PW6B95-D3(BJ) on a saddle from the learned potential OrbMol-v2 predicts that the homogeneous gas reaction Si2H6 + Br → SiH3SiH2 + HBr (abstraction by Br) (remark: not checked against measurements; DFT didn't confirm this saddle) has a relative electronic energy of the doublet TS (separated reactants = 0) of -17.1 kJ/mol.
PBEsol on r²SCAN+rVV10 geometries predicts that perovskite CaTiO3:Mg (1 Mg_Ca per 8 f.u.) (stress-free, space group Pm, pseudocubic axes a ≤ b ≤ c) (remark: not checked against measurements) has an average BEC of Ca along a of 2.42 e, an average Born effective charge of Ca along the b axis of 2.42 e, a mean cc component of the Born effective charge tensor of Ca of 2.46 e, an average BEC of Mg along a of 2.42 e, an average Born effective charge of Mg along the b axis of 2.25 e and a mean cc component of the Born effective charge tensor of Mg of 2.11 e.
DFT-r2SCAN gives diffusion of interstitial silver in TiB2 (P6/mmm, no. 191) a Bader atomic charge of silver in the transition-state configuration of -0.40 e, a m_Ag at the TS of 0.0 μB, a relaxation volume at the saddle point of 25.8 Å³, a shortest Ag-B interatomic distance at the saddle point of 2.08 Å and a shortest Ag-Ti interatomic distance at the saddle point of 2.13 Å.
r²SCAN-D4//ωB97X-D3(BJ) predicts that gaseous TiOBr (name: bromooxotitanium) (remark: not checked against measurements; an electronic state is unsure) has a first VDE of the corresponding monoanion of 1.71 eV.
LAK on r²SCAN geometries predicts that 4H-SiC (P63mc) with a substitutional Ga concentration of 1.3×10²¹/cm³ (2.78% of C lattice sites) (r2SCAN cell dimensions of the dopant-free crystal, periodic neutral dopants, h site 4-fold coordinated by Si, local point group 3m, spin-orbit effects excluded) (remark: not checked against measurements; another form is close in energy, and other methods may prefer it; the valence band edge is ill-defined) has a theoretical mean energy of the minority-spin Ga p level in the gap (above the valence band edge) of 1.10 eV, a theoretical bottom of the minority-spin Ga p level in the gap (above the valence band edge) of 0.64 eV, a theoretical top of the minority-spin Ga p level in the gap (above the valence band edge) of 1.79 eV, a filling of the minority-spin Ga p level in the gap of 67 % and a share on Ga of the minority-spin Ga p level in the gap of 31 %.
LC-ωPBE-D3(BJ)/SMD//B3LYP-D4 predicts that the aqueous cleavage of the Si-N bond of Si(NH2)3-N(CH3)SiH3 (a cluster model of SiCN) by HF2⁻ (3 further explicit waters, etchant at 1 mol/L, associative path) (remark: this method missed its lab check; the change with temperature is unreliable; probably overstates the barrier, as another protonated group would leave first; ωB97M-V's Si-N barriers are far below those from measured etch rates) has a log10 of the pseudo-first-order Eyring rate constant per bond in s⁻¹ at 80 °C and 1 mol/L etchant of 4.0.
ωB97M-V//ωB97X-D3(BJ) predicts that the gas-phase EI fragmentation pathway Sb(SH)3 + e⁻ → [Sb(SH)2]⁺ + SH + 2e⁻ (remark: not checked against measurements) has a thermochemical threshold at 0 K of 9.84 eV.
RPBE//rev-vdW-DF2 predicts that Cu(acac)2 adsorbed on Al-terminated θ-CuAl2(001) precovered with 3.8 CH3 per nm² (1.83 nm² cell, acac: acetylacetonate) (remark: the same calculation in rev-vdW-DF2 missed its lab check on clean surfaces; the surface itself rearranges; it may split as it lands; the search may have missed a lower arrangement of the layer) has an adsorption energy (negative values indicate binding) of -1.16 eV.
DFT-r2SCAN gives an oxygen-on-arsenic substitution (OAs) in ZB InAs (charge state +1) (remark: the host's gap nearly or wholly closes in this functional; rough, as an atom is too loosely held to be harmonic) a minimum principal value of the onsite force-constant tensor Φ_ii of the oxygen atom of 2.7 eV/Å², an intermediate principal value of the onsite force-constant tensor Φ_ii of the oxygen atom of 9.1 eV/Å² and a maximum principal value of the onsite force-constant tensor Φ_ii of the oxygen atom of 9.1 eV/Å².
transition-state theory on r²SCAN+rVV10 predicts that the reaction O-[C6H15Si]* + Hf(NMe2)4 → O-Hf(NMe2)3* + [C6H15Si]NMe2 (Hf(NMe2)4 = tetrakis(dimethylamido)hafnium) at a full inhibitor layer of butyl(dimethylamino)dimethylsilane (bound by SiMe2(nBu)(NMe2) + H* → SiC6H15* + C2H7N; 2.1 per nm²) on amorphous SiO2 with 4.1 OH per nm² (1.45 nm² cell, gas at 10 Pa) (remark: not checked against measurements; from a constrained structure, not a true saddle; one patch of a glass that a learned potential made; the slab has a lower form; the true top may be higher; with estimated vibrations) has a log10 of the attempt frequency for reaction from the adsorbed state in s⁻¹ at 250 °C of 9.9 and a lg(k/s⁻¹) for the reaction starting from the adsorbed state, 250 °C of -7.2.
PBEsol on HSE06 geometries gives a substitutional oxygen impurity (OC) in diamond (C) (charge +1, spin 1/2, about C3v symmetry, nucleus: C with 4 C at 1.54 to 1.55 Å, 2.52 Å from the atom with the most spin, mean of 6 alike) an isotropic HFCC for ¹³C of 9.70 MHz, a dipolar part of the ¹³C hyperfine interaction, (A∥ − A_iso)/2 of 1.22 MHz and a N↑ − N↓ in the atom's Voronoi cell of 0.009 electrons.
r²SCAN+rVV10 gives the reaction Si-H* + SiCl4 → Si-Cl* + SiHCl3 on H/Si(110) (1 H on each first-layer Si) (1.25 nm² of surface per supercell) (remark: this method missed its lab check on barriers) an E_TS − E_IS, with the adsorbed state as initial state (IS) of 1.95 eV and a saddle-point energy relative to the isolated reactants of 1.66 eV.